Calculations on the gas-phase reaction Al(C2H5)Br2 → AlBr2 + C2H5 with rev-vdW-DF2//PBE0-D3(BJ) (remark: not checked against measurements) yield a ΔH_rxn at 298 K of 296.1 kJ mol⁻¹.
Calculations on the gas-phase reaction Ge(acac)2 + H2O → Ge(OH)(acac) + Hacac (acac: acetylacetonato) with CCSD(T)//PBE0-D3(BJ) (remark: not checked against measurements) yield a heat of reaction at 298 K (ΔH, negative if exothermic) of 6.3 kJ mol⁻¹.
With ωB97M(2)//PBE0-D3(BJ), we obtain for the gas-phase reaction Ir(hfac)(CO)2 + NH3 → Ir(NH2)(CO)2 + Hhfac (hfac: hexafluoroacetylacetonato) (remark: not checked against measurements) a heat of reaction at 298 K (ΔH, negative if exothermic) of 147.5 kJ mol⁻¹.
Calculations on the gas-phase reaction C2H4 → C2H2 + H2 with CCSD(T)//PBE0-D3(BJ) (remark: not checked against measurements) yield a ΔH_rxn at 298 K of 177.7 kJ mol⁻¹.